{"formula": "the reaction SiH3Cl* → SiH2Cl* + H* on Ni/Si-terminated NiSi(010) (axes b < a < c)", "xc": "harmonic transition-state theory on optB88-vdW//rev-vdW-DF2", "remark": "the same calculation in rev-vdW-DF2 missed its lab check on barriers", "log10 of the forward rate constant in s⁻¹ (200 °C)": 12.2, "log10 of the forward rate constant in s⁻¹ (300 °C)": 12.4, "log10 of the forward rate constant in s⁻¹ (400 °C)": 12.6, "log10 of the backward rate constant in s⁻¹ (300 °C, per site at unit coverages)": 7.2, "log10 of the reaction probability per collision from the gas (300 °C)": 0.0}
{"formula": "SiH2Br2(ads) → SiH2Br(ads) + Br(ads) on the Mo(110) surface", "xc": "harmonic transition-state theory on r2SCAN+rVV10//rev-vdW-DF2", "remark": "the same calculation in rev-vdW-DF2 missed its lab check on barriers; it probably has a faster way to split; further bonds break past the saddle", "log10 of the forward rate constant in s⁻¹ (200 °C)": 11.3, "log10 of the forward rate constant in s⁻¹ (300 °C)": 11.6, "log10 of the forward rate constant in s⁻¹ (400 °C)": 11.8, "log10 of the backward rate constant in s⁻¹ (300 °C, per site at unit coverages)": 1.5, "log10 of the reaction probability per collision from the gas (300 °C)": 0.0}
{"formula": "the reaction cyclo[CCHCH(O)CHCH]* → cyclo[CCCH(O)CHCH]* + H* on Ru(10-11)", "xc": "harmonic transition-state theory on optB88-vdW//rev-vdW-DF2", "remark": "the same calculation in rev-vdW-DF2 missed its lab check on barriers", "log10 of the forward rate constant in s⁻¹ (200 °C)": 4.0, "log10 of the forward rate constant in s⁻¹ (300 °C)": 5.7, "log10 of the forward rate constant in s⁻¹ (400 °C)": 6.8, "log10 of the backward rate constant in s⁻¹ (300 °C, per site at unit coverages)": 7.6}
{"formula": "reaction Rh(cyclo[CH2CH2CHCHCH2CHCHCH])(acac)* → Rh(acac)* + cyclo[CH2CH2CHCHCH2CHCHCH]* on Rh(211)", "case": "acac: acetylacetonate", "xc": "harmonic transition-state theory on r2SCAN+rVV10//rev-vdW-DF2", "remark": "the same calculation in rev-vdW-DF2 missed its lab check on barriers; the slab's lower magnetic state isn't used", "log10 of the forward rate constant in s⁻¹ (200 °C)": 7.2, "log10 of the forward rate constant in s⁻¹ (300 °C)": 8.2, "log10 of the forward rate constant in s⁻¹ (400 °C)": 8.8, "log10 of the backward rate constant in s⁻¹ (300 °C, per site at unit coverages)": 6.5}
{"formula": "Si-terminated CoSi2(111): SiI2OC(CH3)(CHC(CH3)(O))* -> SiIOC(CH3)(CHC(CH3)(O))* + I*", "xc": "harmonic transition-state theory on rev-vdW-DF2", "remark": "this method missed its lab check on barriers", "log10 of the forward rate constant in s⁻¹ (200 °C)": 11.9, "log10 of the forward rate constant in s⁻¹ (300 °C)": 12.0, "log10 of the forward rate constant in s⁻¹ (400 °C)": 12.0, "log10 of the backward rate constant in s⁻¹ (300 °C, per site at unit coverages)": 9.4}
{"formula": "scission of surface-bound CHCHC into surface-bound CHC and CH on Ir(211)", "xc": "harmonic transition-state theory on RPBE//rev-vdW-DF2", "log10 of the forward rate constant in s⁻¹ (200 °C)": -1.6, "log10 of the forward rate constant in s⁻¹ (300 °C)": 1.0, "log10 of the forward rate constant in s⁻¹ (400 °C)": 2.8, "log10 of the backward rate constant in s⁻¹ (300 °C, per site at unit coverages)": -1.1}
{"formula": "surface decomposition of SiH2Br* to SiH2* + Br* on the Si termination of NbSi2(10-12)", "xc": "harmonic transition-state theory on rev-vdW-DF2", "remark": "this method missed its lab check on barriers; no saddle, as the path falls straight to the products", "log10 of the forward rate constant in s⁻¹ (200 °C)": 10.5, "log10 of the forward rate constant in s⁻¹ (300 °C)": 10.8, "log10 of the forward rate constant in s⁻¹ (400 °C)": 11.1, "log10 of the backward rate constant in s⁻¹ (300 °C, per site at unit coverages)": 5.6}
{"formula": "reaction Al(C2H5)2(acac)* → Al(C2H5)(acac)* + C2H5* on Al-terminated RuAl(100)", "case": "acac: acetylacetonate", "xc": "harmonic transition-state theory on RPBE//rev-vdW-DF2", "log10 of the forward rate constant in s⁻¹ (200 °C)": 5.4, "log10 of the forward rate constant in s⁻¹ (300 °C)": 6.6, "log10 of the forward rate constant in s⁻¹ (400 °C)": 7.4, "log10 of the backward rate constant in s⁻¹ (300 °C, per site at unit coverages)": 3.9, "log10 of the reaction probability per collision from the gas (300 °C)": -7.8}
{"formula": "dissociation of adsorbed Ti(NH2)Cl3 into adsorbed Ti(NH)Cl3 and H on the N/Ti-terminated TiN(100) surface", "xc": "harmonic transition-state theory on rev-vdW-DF2", "remark": "this method missed its lab check on barriers", "log10 of the forward rate constant in s⁻¹ (200 °C)": -0.3, "log10 of the forward rate constant in s⁻¹ (300 °C)": 2.0, "log10 of the forward rate constant in s⁻¹ (400 °C)": 3.6, "log10 of the backward rate constant in s⁻¹ (300 °C, per site at unit coverages)": 7.9}
{"formula": "the reaction Al(CH3CH(CH2)CH3)2F* → Al(CH3CH(CH2)CH3)2* + F* on Al-terminated γ-TiAl(110)", "xc": "harmonic transition-state theory on rev-vdW-DF2", "remark": "this method missed its lab check on barriers", "log10 of the forward rate constant in s⁻¹ (200 °C)": 7.0, "log10 of the forward rate constant in s⁻¹ (300 °C)": 8.1, "log10 of the forward rate constant in s⁻¹ (400 °C)": 8.9, "log10 of the backward rate constant in s⁻¹ (300 °C, per site at unit coverages)": 11.2, "log10 of the reaction probability per collision from the gas (300 °C)": 0.0}
{"formula": "dissociation of adsorbed Al(CH3CH(CH2)CH3)Br into adsorbed AlBr and CH3CH(CH2)CH3 on Al-terminated Al3Ti(110)", "xc": "harmonic transition-state theory on r2SCAN+rVV10//rev-vdW-DF2", "remark": "the same calculation in rev-vdW-DF2 missed its lab check on barriers", "log10 of the forward rate constant in s⁻¹ (200 °C)": 7.5, "log10 of the forward rate constant in s⁻¹ (300 °C)": 8.6, "log10 of the forward rate constant in s⁻¹ (400 °C)": 9.1, "log10 of the backward rate constant in s⁻¹ (300 °C, per site at unit coverages)": 13.1}
{"formula": "W(CO)6* → W(CO)5* + CO* on Si-terminated tetragonal WSi2(112)", "xc": "harmonic transition-state theory on optB88-vdW//rev-vdW-DF2", "remark": "the same calculation in rev-vdW-DF2 missed its lab check on barriers; the barrier may be far too high, as the path may not begin at the reactant's lowest pose", "log10 of the forward rate constant in s⁻¹ (200 °C)": 8.0, "log10 of the forward rate constant in s⁻¹ (300 °C)": 8.6, "log10 of the forward rate constant in s⁻¹ (400 °C)": 9.1, "log10 of the backward rate constant in s⁻¹ (300 °C, per site at unit coverages)": 6.3, "log10 of the reaction probability per collision from the gas (300 °C)": -2.7}